Q: What does rev-vdW-DF2 give for the saddle-point configuration for an inward O hop at the Pt(111) surface (2.1 oxygen atoms nm⁻², on the path linking the energetically preferred surface and subsurface (to 2.15 Å depth) positions)?
A: The greatest distance moved by a host atom is 0.91 angstrom and the elastic energy of the host crystal is 1.62 eV.

Task: estimate the r²SCAN on PBEsol geometries result for Ar solute substituting for Mo at the screw dislocation with Burgers vector 1/2⟨111⟩ in molybdenum (space group Im-3m) (Burgers vector b = 1/2⟨111⟩, ξ = ⟨111⟩, linear defect density of 1 per 8.1 Å) (remark: this method missed its lab check in other metals).
Answer: defect–dislocation interaction energy, with attraction counted as positive 1.61 eV

Q: What does CCSD(T)//ωB97X-D3(BJ) give for the gas-phase dissociative ionization e⁻ + AlHFCl → AlHCl⁺ + F + 2 e⁻ (remark: not checked against measurements)?
A: The thermodynamic threshold (T = 0 K) is 14.20 eV.

Task: estimate the r2SCAN meta-GGA result for an O atom (of a hydroxyl; neighbours Zn at 1.91 Å (which has 4 O), Zn at 2.00 Å (3 O); H at 0.979 Å; 0.98 Å from the defect) at interstitial H (charge -1; as a hydroxyl; nearest metals Zn at 2.5 Å, Zn at 2.6 Å, In at 2.6 Å, In at 2.8 Å and Ga at 2.8 Å) in amorphous indium gallium zinc oxide with an atomic ratio of In:Ga:Zn = 2:1:1 (remark: such values missed their lab check; a learned potential made the glass; metals trap two of the electrons, and in HSE06 such forms are almost never as stable as charge +1; includes a lasting rearrangement of the glass).
Answer: ¹⁷O QCC (C_Q) -5.87 MHz and asymmetry parameter η of the electric field gradient tensor 0.68

Task: estimate the r²SCAN on r²SCAN+rVV10 geometries result for a Hf atom (in Cl3Hf; bonded to 3 Cl, and to 2 O of the surface) of the adsorbed product of the step O-H* + HfCl4 → O-HfCl3* + HCl on GaAs(110), with one OH on each top Ga and one H on each top As (coverage 0.74 per nm²) (remark: the surface is metastable, as it has a lower form; the product may have lower forms).
Answer: initial-state Bader charge of Hf (no core hole) 2.45 e, Bader charge of Hf with the core hole (hole charge included) 2.50 e and Bader electron gain ΔN of the adsorbate in response to core ionization (overestimates the transferred charge) 0.38

Task: estimate the scalar-relativistic r²SCAN result for the isolated neutral S–Sb diatomic system (lowest state identified, negative values mean the antimony end is negative).
Answer: dipole moment at R = 1.2 Å -0.51 D, dipole moment at R = 1.3 Å -0.67 D, dipole moment at R = 1.4 Å -0.62 D, dipole moment at R = 1.5 Å -0.41 D, dipole moment at R = 1.6 Å -0.10 D and dipole moment at R = 1.8 Å 0.66 D

Q: What does r²SCAN+rVV10 give for the reaction Si-O + H2O → Si-OH + H-O of one molecule with one Si-O bond in organosilicate glass (SiCOH) with one methyl group to each Si (modelled as Si22C22O33H66) (at one 1.62 Å bond picked for a low transition state, with the attacked Si bonded to 3 O and 1 C, and the leaving O to 2 Si at an angle of 152° to the bond) (remark: the glass is a bond-switching model)?
A: The calculated Γ-point band gap of the cell before the molecule is introduced is 5.91 eV, the calculated zone-centre energy gap of the cell before the neighbouring molecule reacts is 5.70 eV, the calculated gamma-point energy gap of the simulation cell at the TS geometry is 5.70 eV and the calculated Eg (supercell, Γ, product state) is 5.94 eV.

Task: estimate the rev-vdW-DF2 result for a double N substitution at adjacent upper and lower S sites of an isolated 2H-WS2 monolayer (remark: not checked against measurements).
Answer: E_form (neutral) relative to the isolated N2 molecule and α-S 3.35 eV

Task: estimate the ωB97X-D3(BJ) result for gaseous RuO3⁺ (doublet, cation of: ruthenium trioxide).
Answer: zero-point vibrational energy 0.250 eV

Q: What does HSE06 on r²SCAN+rVV10 geometries give for tetragonal (P42/nmc) ZrO2 with Gd on 3.12% of the cation sites, Sc on 3.12% of the cation sites and compensating vacancies on 1.56% of the O sites (stress-free, one quasi-random Zr30GdScO63 cell) (remark: the same calculation in r2SCAN+rVV10 missed its lab check)?
A: The total energy relative to the ferroelectric orthorhombic phase (Pca21) is 5.9 meV per formula unit.

Q: What does LAK give for an O vacancy in a stack of orthorhombic Hf0.5Zr0.5O2 between W(001) electrodes with 6.0 more O per nm² (in orthorhombic Hf0.5Zr0.5O2, 3.9 Å from the outermost electrode plane at interface 2, site coordinated by 2 Hf and 1 Zr, 7.5×10¹³ cm⁻²) (remark: one site in one model; includes a wider rearrangement of the stack; not checked against measurements)?
A: The formation energy with EF at the electrode Fermi level, relative to O2 molecules is 4.19 eV, the energy change on transferring O from this site to an interstitial site within the gate metal (negative if favorable) is 4.49 eV and the interface segregation energy of O from this site, nearer interface (negative if favourable) is 1.29 eV.

Task: estimate the DFT (PBEsol) result for polar orthorhombic (Pca21) ZrO2 with Gd on 6.25% of the cation sites and Ta on 6.25% of the cation sites (stress-free, one quasi-random Zr28Gd2Ta2O64 cell).
Answer: tr(ε^S)/3 (static, relative) 27.0, static dielectric tensor component ε11 at fixed strain, with 1 along the long axis a 23.1, low-frequency dielectric constant along [010], clamped cell 29.9 and εc at fixed strain (static, polar axis) 28.0

Q: What does r²SCAN+rVV10 give for GaMe3 adsorbed on α-cristobalite SiO2(101) with 4.9 F per nm² (adsorbed as the whole molecule, 0.61 per square nanometre) (remark: not checked against measurements)?
A: The adsorption energy E_ads (negative = exothermic) is -0.46 eV.

Q: What does r²SCAN with HSE06 band edges give for Gd on Al's site in alpha-Al2O3 (space group R-3c) (with the pure elements as reservoirs) (remark: the guest's 4f shell is frozen; not checked against measurements)?
A: The energy of defect formation with the Fermi level at the gap centre is 1.83 eV and the energetically most favorable charge state, Fermi level halfway between VBM and CBM is 0.00 e.

Task: estimate the transition-state theory on r²SCAN+rVV10 result for the reaction InCp → C5H4In* + H* (by C-H scission, on the surface's metal atoms; InCp = (cyclopentadienyl)indium) on bare TiN(100) slab (10 Pa gas pressure, 1.16 nm² cell) (remark: this method missed its lab check on sticking probabilities; its electronic state is in doubt; with estimated vibrations).
Answer: log10 A (s⁻¹), reaction from the adsorbed state, 250 °C 12.4 and log10 of the first-order rate constant for reaction of the adsorbed species, in s⁻¹, at 250 °C -1.5

Q: What does RPBE on rescaled rev-vdW-DF2 geometries give for Al in place of one Ti atom 0.8 Å below the Si/Ti-terminated TiSi(210) surface (axes b < c < a) (remark: the same calculation in rev-vdW-DF2 missed its lab check on pure metals)?
A: The ΔE_sub (Al from Al(s), Ti to Ti(s)) is 1.75 eV and the solute segregation energy (zero at the corresponding site 5.1 Å deep, negative where this site is more stable) is -0.90 eV.

Task: estimate the rev-vdW-DF2 result for the reaction AlCpCl* → AlCl* + (Cp)* on Al/Co-terminated CoAl(110) (remark: this method missed its lab check).
Answer: Ea from the adsorbed reactant 0.44 eV

Q: What does LAK + Boltzmann transport with a constant relaxation time give for LaPdIn2 (space group Cmcm) (r2SCAN structure, axes a < c < b) (remark: the same calculation in r2SCAN missed its lab check on Hall coefficients for a constant mean free path; a component's sign depends on the scattering that is assumed)?
A: The ordinary Hall coefficient R0 at 295 K in a weak field parallel to a (negative for electron-like carriers) is 1.03 ×10⁻¹⁰ m³/C, the normal Hall coefficient at 295 K (low field along b, negative for n-type conduction) is -2.23 ×10⁻¹⁰ m³/C, the 295 K low-field ordinary Hall coefficient (B along c, electrons negative, holes positive) is 4.18 ×10⁻¹⁰ m³/C and the direction-averaged ordinary low-field Hall coefficient RH at 295 K (negative for electrons) is 0.996 ×10⁻¹⁰ m³/C.

Q: What does ωB97M-V/SMD//B3LYP-D4 with 12 explicit outer waters give for the aqueous equilibrium [Cr(H2O)6]³⁺ + C6H5N3 ⇌ [Cr(C6H5N3)(H2O)5]³⁺ + H2O (ligand, in any protonation state: benzotriazole) (remark: this method missed its lab check; the method's mean absolute error on like measurements is 1.8 log units)?
A: The log K for binding at 25 °C is 1.0 and the standard reaction free energy ΔG° at 25 °C is -5.8 kJ/mol.

Task: estimate the PBE0-D3(BJ)//ωB97X-D3(BJ) result for the gas-phase dissociative ionization e⁻ + Hf(NMe2)(OEt) → Hf(NMe2) + OEt⁺ (rearranged) + 2 e⁻ (remark: not checked against measurements).
Answer: thermodynamic threshold (T = 0 K) 11.36 eV

Task: estimate the r²SCAN on r²SCAN+rVV10 geometries result for a vacancy of O at the 180° domain wall on (100) in polar orthorhombic (Pca21) Hf0.5Zr0.5O2 (with the tetragonal pattern reversed and the polar layers in register, cations ordered in planes that alternate along c, charge +2, defect at (0.25, 0.75, 0.25) of the non-polar parent's cell, 3-fold O site, one defect per 51 Å² of wall, wall moving with oxygen crossing the cation plane) (remark: not checked against measurements; the wall slides freely from some places; the top may be too high, as the path runs back on itself; a well on the path isn't counted; uncorrected for its images' field, which can attract the wall).
Answer: overall energy barrier for the domain wall to pass the defect, easier direction 1.259 eV and largest overall uphill energy for the domain wall to get past the defect, harder of the two directions 1.332 eV

Task: estimate the ωB97M-V//r²SCAN+rVV10 result for the reaction O-H* + SiMe2(NMe2)2 → O-SiMe2(NMe2)* + HNMe2 (first ligand exchange) on hydroxylated (-111) surface of monoclinic HfO2, bearing 2.3 terminal and 2.3 bridging OH groups per square nanometre (in-plane supercell area 1.31 nm²) (remark: not checked against measurements; other bonds change too).
Answer: ΔE_rxn from the separated reactants to the separated products -1.25 eV, energy of reaction from isolated reactants to adsorbed products, before any product desorbs -1.69 eV and energy needed to release the adsorbed product into the gas phase 0.44 eV

Task: estimate the transition-state theory on r²SCAN+rVV10 result for the reaction PhSH → SPh* + H* (by S-H scission; PhSH = benzenethiol) on bare copper(111) (10 Pa gas pressure, 0.88 nm² cell) (remark: this method missed its lab check on sticking probabilities; assumes that the H is carried off).
Answer: log10 of the site-normalized net reaction rate in s⁻¹ at 150 °C, with competing channels neglected 4.4, log10 of the site-normalized net reaction rate in s⁻¹ at 250 °C, with competing channels neglected 4.3, log10 of the site-normalized net reaction rate in s⁻¹ at 350 °C, with competing channels neglected 4.3 and log10 of the site-normalized net reaction rate in s⁻¹ at 450 °C, with competing channels neglected 4.3

Q: What does LAK on r²SCAN geometries give for an O atom (bonded to 1 Ga and 3 Zn at 1.84 to 2.03 Å) in InGaZnO4 (amorphous, low density, 5.24 g/cm³) (quenched structure 5, no defects) (remark: such values missed their lab check; a learned potential made the glass)?
A: The ¹⁷O QCC (C_Q) is 2.25 MHz.